DFT results

ωB97M-V/SMD//B3LYP-D4 with no outer waters predicts that [TiO(H3SiO4)2(H2O)3] in aqueous solution (distorted octahedral, singlet, ligand bound by 2 O, protonated at O ×6; ligand, in any protonation state: silicate) has a lowest Wiberg bond order from Ti to the ligand's O of 0.68, a highest Wiberg bond order from Ti to the ligand's O of 0.69, a Ti–O(oxo) WBI of 1.89, a minimum Ti–water Wiberg bond order of 0.10 and a largest Ti–water Wiberg bond order of 0.30.

ωB97M-V/SMD//B3LYP-D4 with no outer waters predicts that the dication [Ti(H3SiO4)2(H2O)4]²⁺ in water (octahedral, singlet, ligand bound by 2 O, protonated at O ×6; ligand, in any protonation state: silicate) has a lowest Wiberg bond order from Ti to the ligand's O of 1.08, a highest Wiberg bond order from Ti to the ligand's O of 1.09, a minimum Ti–water Wiberg bond order of 0.35 and a largest Ti–water Wiberg bond order of 0.44.